r2SCAN predicts that CaAgGaAl<sub>2</sub> [I4mm, tetragonal] has a formation energy of -0.39 eV per atom.
r2SCAN gives CsRbIBr [Imm2, orthorhombic] an electron effective mass of 0.38 electron masses.
GFN1-xTB (tight binding) predicts that ordered Ge<sub>0.25</sub>Si<sub>0.75</sub>C [P-4m2, tetragonal] (+3% uniaxial deformation along [001]) has an energy relative to the unstrained cell of 7.660 meV/atom and a uniaxial stress, positive in tension of 7.228 GPa.
PBEsol predicts that NiAuIn<sub>2</sub> [P-3m1, trigonal] has an elastic Debye temperature of 205.6 K.
LDA gives CsKTeBr<sub>4</sub>I<sub>2</sub> [I-4m2, tetragonal] (remark: doubtful: it includes the strain energy of another functional's geometry) an energy of mixing from Cs2TeBr4I2 and K2TeBr4I2 in the I4/mmm structure of 2.565 meV/atom.
MS-B86bl predicts that Zr<sub>2</sub>PdSb<sub>3</sub> [P-4m2, tetragonal] has a density of states within about 0.2 eV of the Fermi level of 0.531 states/eV per atom.
r2SCAN gives TiVGe [I4/mmm, tetragonal] (+1% uniaxial deformation along [100]) a lattice constant c of 13.91 Å, a density of 6.332 g/cm³, a mean distance to the nearest neighbour of 2.579 Å, a shortest distance from Ge to its first shell of neighbours of 2.591 Å, a longest distance from Ge to its first shell of neighbours of 2.634 Å and a mean transverse strain of -0.440 %.
r2SCAN predicts that CuAlO2 [Pna21] has an electron effective mass of 0.55 electron masses.